Calculated properties

[RPBE against the same mixture relaxed again] tetragonal Zr2CuSb3 [P-4m2], compare: mixture: energy above the competing-phase mixture (RPBE) = 49 meV/atom
[RPBE against the same mixture relaxed again] orthorhombic TmPtGe2 [Immm], compare: mixture: energy above the competing-phase mixture (RPBE) = 37 meV/atom
[RPBE against the same mixture relaxed again] tetragonal MgZn3Te4 [I-42m], compare: mixture: energy above the competing-phase mixture (RPBE) = 10 meV/atom